When a Zn-on-Si antisite in Ag₂ZnSiTe₄ in I-4 (in the growth that favours it most) is calculated with r²SCAN+rVV10 with HSE06 band edges, the formation energy (charge 0, Fermi level at VBM) is 1.59 eV, the formation energy (charge -1, Fermi level at VBM) is 1.67 eV and the formation energy (charge -2, Fermi level at VBM) is 2.09 eV. When interstitial Zn in Cs3ZnH5 in I4/mcm (in equilibrium with the phases into which the crystal would decompose) is calculated with r²SCAN with HSE06 band edges (remark: further charges may be stable), the formation energy (charge +2, Fermi level at VBM) is -1.78 eV, the formation energy (charge 0, Fermi level at VBM) is 2.47 eV, the formation energy (charge -1, Fermi level at VBM) is 5.71 eV and the formation energy (charge -2, Fermi level at VBM) is 9.68 eV. We ran r²SCAN with HSE06 band edges on a N-for-S substitution in Ga₄SnS₇ in Pc (site 2a at 0.22 0.24 0.93, in the growth that favours it most) (remark: further charges may be stable) and found that its formation energy (charge 0, Fermi level at VBM) is 2.33 eV and its formation energy (charge -1, Fermi level at VBM) is 3.10 eV. When an interstitial Li atom in Mg₂PN₃ in Cmc2₁ (in the growth that favours it most) is calculated with r²SCAN with HSE06 band edges (remark: further charges may be stable), the formation energy (charge +1, Fermi level at VBM) is -0.54 eV and the formation energy (charge -1, Fermi level at VBM) is 8.82 eV. When a Br-for-Se substitution in DyPSe₃S in P-1 (site 2i at 0.43 0.26 0.38, in the growth that favours it most) is calculated with r²SCAN+rVV10 with HSE06 band edges, the formation energy (charge +1, Fermi level at VBM) is 0.04 eV, the formation energy (charge 0, Fermi level at VBM) is 1.22 eV and the formation energy (charge -1, Fermi level at VBM) is 2.57 eV. We ran r²SCAN+rVV10 with HSE06 band edges on interstitial H in MgZnSe2 in Cm (in the growth that favours it most) and found that its formation energy (charge +1, Fermi level at VBM) is 0.51 eV, its formation energy (charge 0, Fermi level at VBM) is 2.70 eV and its formation energy (charge -1, Fermi level at VBM) is 3.76 eV. We ran r²SCAN with HSE06 band edges on an interstitial H atom in dmitryivanovite (monocalcium aluminate) (in the growth that favours it most) and found that its formation energy (charge +1, Fermi level at VBM) is -2.19 eV, its formation energy (charge 0, Fermi level at VBM) is 3.08 eV and its formation energy (charge -1, Fermi level at VBM) is 6.48 eV. When a F-for-O substitution in ScAlCO in P6₃mc (in the growth that favours it most) is calculated with r²SCAN with HSE06 band edges, the formation energy (charge +1, Fermi level at VBM) is -1.03 eV and the formation energy (charge 0, Fermi level at VBM) is 1.12 eV.